formula; space group; case; theory; result
PtCrO2; C2/m, No. 12; under uniaxial strain of -3% in the [001] direction; GGA-PBE; "longest Cr bond length in the first coordination shell 1.979 angstrom; average transverse strain 1.263 %"
MoCrSb4; P2, No. 3; biaxially strained by -1% in the (010) plane; GGA-PBE; "longest Cr bond length in the first coordination shell 2.723 angstrom; strain perpendicular to the (010) plane 0.816 %"
CrTaS4; Cmmm; -; GGA-PBEsol; longest Cr bond length in the first coordination shell 2.372 angstrom
Cr3Ru3P2; Pm, No. 6; biaxially strained by +2% in the (010) plane; GGA-PBEsol; "longest Cr bond length in the first coordination shell 2.936 angstrom; strain perpendicular to the (010) plane -2.050 %"
NbMo2CrN4; P2/m, No. 10; biaxially strained by +1.5% in the (100) plane; GGA-PBE; "longest Cr bond length in the first coordination shell 2.131 angstrom; strain perpendicular to the (100) plane -0.949 %"
ZrTiCr2Fe2; Amm2; -2% biaxial strain in the (010) plane; GGA-PBE; "longest Cr bond length in the first coordination shell 2.538 angstrom; strain perpendicular to the (010) plane 2.028 %"
CrMoN2; Pmm2, No. 25; biaxially strained by +1% in the (001) plane; GGA-PBE; "longest Cr bond length in the first coordination shell 2.104 angstrom; strain perpendicular to the (001) plane -0.566 %"
cobalt chromate; Cmcm, No. 63; biaxially strained by +0.8% in the (010) plane; GGA-PBE; "longest Cr bond length in the first coordination shell 1.723 angstrom; strain perpendicular to the (010) plane -0.655 %"
CrFe2; Fmmm, No. 69; biaxially strained by +1% in the (001) plane; GGA-PBEsol; "longest Cr bond length in the first coordination shell 2.429 angstrom; strain perpendicular to the (001) plane -0.786 %"
PdCrO2; C2/m; -3% uniaxial strain along [010]; DFT-LDA; "longest Cr bond length in the first coordination shell 1.934 angstrom; average transverse strain 0.754 %"
CsCrP2Se7; C2, No. 5; under uniaxial strain of -0.5% in the [100] direction; GGA-PBE; "longest Cr bond length in the first coordination shell 2.560 angstrom; average transverse strain 0.159 %"
NbCr2RuCN; Pm, No. 6; biaxially strained by -1% in the (001) plane; GGA-PBE; "longest Cr bond length in the first coordination shell 2.001 angstrom; strain perpendicular to the (001) plane 0.733 %"